Simulation summary

Q: What does r²SCAN give for Bi1 Fe1 O1 Te2 [P1, No. 1]?
A: The bulk resistivity times mean free path along the axis where the product is largest is 223 ×10⁻¹⁶ Ω m².

Task: estimate the r²SCAN result for Pt1 Ru4 V5 [P4/mmm, No. 123].
Answer: elastic modulus c$_{11}$ 348 GPa, elastic modulus c$_{12}$ 127 GPa, elastic modulus c$_{13}$ 185 GPa, elastic modulus c$_{33}$ 334 GPa, elastic modulus c$_{44}$ 97.1 GPa and elastic modulus c$_{66}$ 90.5 GPa

Task: estimate the r²SCAN result for Ga5 La1 Zn2 [Immm, No. 71].
Answer: imaginary dielectric function ε$_2$ (interband only) at 0.5 eV 63, imaginary dielectric function ε$_2$ (interband only) at 0.75 eV 75, imaginary dielectric function ε$_2$ (interband only) at 1 eV 73, imaginary dielectric function ε$_2$ (interband only) at 1.25 eV 70, imaginary dielectric function ε$_2$ (interband only) at 1.5 eV 54 and imaginary dielectric function ε$_2$ (interband only) at 2 eV 31

Q: What does r2SCAN+rVV10 give for Br8 Hg1 Sn4 [C2/m, No. 12]?
A: The DOS-weighted average of E − E$_{VBM}$ over occupied Br 4p states is -2.14 eV.

Task: estimate the r²SCAN result for BaPtAg [P-6m2].
Answer: shortest Pt–Ag bond length 2.69 Å and shortest Ba–Pt bond length 3.46 Å

Q: What does r2SCAN+rVV10 give for Ge1 K1 Se4 Sm1 [P2$_1$, No. 4]?
A: The elastic modulus c$_{44}$ is 9.9 GPa, the elastic modulus c$_{55}$ is 13.4 GPa, the elastic modulus c$_{66}$ is 14.8 GPa, the elastic modulus c$_{15}$ is -8.1 GPa, the elastic modulus c$_{25}$ is 0.4 GPa and the elastic modulus c$_{35}$ is 2.2 GPa.

Q: What does r²SCAN give for Au1 Co3 Sc4 [P4/mmm, No. 123]?
A: The shear modulus is 57.0 GPa, the Young's modulus is 145 GPa, the lateral contraction ratio ν is 0.27, the D$_{calc}$ is 6.95 g/cm3, the hydrostatic bulk modulus is 104 GPa and the universal anisotropy index A^U is 0.03.

Task: estimate the r2SCAN+rVV10 result for alpha-NaOH [Cmcm].
Answer: E$_{hull}$ 12 meV atom⁻¹, cohesion energy 3.56 eV per atom and D$_{calc}$ 2.17 g/cm3
In the lab, it shows a cohesive energy of 999.75 kJ/mol (enthalpy of atomisation at 298 K) and a density of 2.03 g/cm³.

Task: estimate the r2SCAN+rVV10 result for CsH3PO3F [P21/c].
Answer: elastic modulus c$_{44}$ 15.1 GPa, elastic modulus c$_{55}$ 11.2 GPa, elastic modulus c$_{66}$ 9.4 GPa, elastic modulus c$_{15}$ 5.3 GPa, elastic modulus c$_{25}$ 1.9 GPa and elastic modulus c$_{35}$ 5.9 GPa

Task: estimate the r²SCAN result for Rh1 Sb2 Sc1 [P$\bar{3}$m1, No. 164].
Answer: shortest Rh–Sb bond length 2.71 Å and shortest Sc–Rh bond length 2.91 Å

Task: estimate the r2SCAN+rVV10 result for C7H7CoNO6 [C2/c].
Answer: energy offset ΔE to the next same-spin valence band 0.04 eV

Q: What does r2SCAN+rVV10 give for Cs2 Sb1 Tl1 [P2$_1$/m, No. 11]?
A: The electron band mass is 0.92 m_e.

Task: estimate the r²SCAN result for Ag1 Au4 Ba5 [P4/mmm, No. 123].
Answer: real part ε$_1$ of the complex permittivity for 633 nm light -0.46 and imaginary relative permittivity (2nk) at 633 nm 6.2

Task: estimate the r²SCAN result for Ta3V3Sn2 [Pmm2].
Answer: enthalpy of formation -0.05 eV per atom

Q: What does r²SCAN give for Mg4 Sn3 Zn1 [P4/mmm, No. 123]?
A: The enthalpy of formation is -0.06 eV per atom.

Task: estimate the r2SCAN+rVV10 result for Cl5 P4 S5 Ta1 [P$\bar{1}$, No. 2].
Answer: elastic modulus c$_{44}$ 9.0 GPa, elastic modulus c$_{55}$ 5.9 GPa, elastic modulus c$_{66}$ 4.0 GPa, elastic modulus c$_{14}$ 0.7 GPa, elastic modulus c$_{15}$ 1.3 GPa and elastic modulus c$_{16}$ -1.8 GPa

Q: What does r2SCAN shifted to the HSE06 gap give for Mo1 O3 [P6/mmm, No. 191]?
A: The computed blueshift of the absorption onset from the bandgap is 1.09 eV, the threshold energy for direct absorption of 10 per micrometer is 2.04 eV, the α$_{dir}$(589 nm) is 23 per μm and the ideal solar cell efficiency for a 0.5 μm thick absorber with direct absorption only is 9.1 %.

Q: What does r²SCAN give for TiIrPtAl [I-4m2]?
A: The average Ti Bader charge is 1.57 e, the average Ir Bader charge is -1.86 e, the average Pt Bader charge is -1.68 e and the average Al Bader charge is 1.98 e.

Q: What does HSE06 give for Sr2ICl3 [Amm2]?
A: The computed energy gap is 5.31 eV.

Task: estimate the r²SCAN result for Ag1 Sn5 [Cmmm, No. 65].
Answer: n(Ag 4d) per atom summed over filled states 9.8, occupied Ag 4d band center relative to the Fermi level -5.08 eV, n(Sn 5s) per atom summed over filled states 1.7, occupied Sn 5s band center relative to the Fermi level -6.61 eV, n(Sn 5p) per atom summed over filled states 2.4 and occupied Sn 5p band center relative to the Fermi level -3.29 eV

Task: estimate the r²SCAN result for Eu1 O6 Ru1 Te1 [P$\bar{3}$1c, No. 163].
Answer: n(Te 5s) per atom summed over filled states 0.8, occupied Te 5s band center relative to the Fermi level -10.97 eV, n(Te 5p) per atom summed over filled states 1.3, occupied Te 5p band center relative to the Fermi level -7.52 eV, n(O 2p) per atom summed over filled states 4.9 and occupied O 2p band center relative to the Fermi level -4.75 eV

Task: estimate the r²SCAN result for LaYSc2Se4 [P2/m].
Answer: imaginary dielectric function ε$_2$ (interband only) at 3 eV 1.3 and imaginary dielectric function ε$_2$ (interband only) at 5 eV 7.5

Q: What does r²SCAN give for Ba2 La3 Si7 [P$\bar{6}$2m, No. 189] (remark: metallic, and in good metals electrons carry most of the heat)?
A: The K/G is 1.83, the longitudinal wave velocity is 4.63 km s⁻¹, the transverse acoustic velocity is 2.60 km s⁻¹, the average sound velocity is 2.90 km s⁻¹, the Debye temperature θ$_D$ is 291 K and the glass limit of κ$_{lat}$ is 0.62 W/m·K.

Task: estimate the r²SCAN result for S3 Si1 Sr1 [C2/m, No. 12].
Answer: electron band mass 0.72 m_e